Calculated properties

According to r²SCAN+rVV10, the (010) monoclinic Fe2Nb2O7 surface (C2/m) (film thickness 8.1 Å) has a surface energy σ of 0.68 J/m2.

According to DFT-HSE06, Sc3Au2Zn4 (C2/m) (remark: doubtful: it includes the strain energy of another functional's geometry) has a ΔH_f of -0.56 eV/atom.

At the DFT-HSE06 level, monoclinic As2In6NP3 (Cm) shows a calculated occupied-unoccupied gap of 0.055 eV.

According to DFT-r2SCAN, the point defect Nb_W in orthorhombic MoS2Se2W (Pmn2_1) (1/4 substitution) (remark: doubtful: it includes the strain energy of another functional's geometry) has a substitutional energy of -0.92 eV.

According to DFT-HSE06, a film, in (110) orientation, of Al2Pd (approximately 15 Å thick, with Ga on the outermost Al sites) has a density of states within about 0.2 eV of the Fermi energy of 0.328 states/eV per atom.

According to r²SCAN+D3(BJ), a free-standing 2D crystal of orthorhombic SSe3SnZr (Pmn2_1) (N = 2 layers) has a mean distance to the closest neighbouring atom of 2.612 Å, a distance between the outermost atomic planes of 9.334 Å and an average interlayer spacing of 6.197 Å.

According to DFT (LDA), the point defect Si_Se (site 2 of 2) in hexagonal NbSe2 (P6_3/mmc) (1/32 substitution) (remark: doubtful: it includes the strain energy of another functional's geometry) has a substitutional energy of 2.60 eV.

According to OFR2, the point defect V_Pt× (next to 6 Pt, 1 Sc and 7 Y) in monoclinic Pt6ScY5 (C2/m) (simulation box of 24 atoms) has a density of states within about 0.4 eV of the Fermi energy of 0.586 states/eV per atom.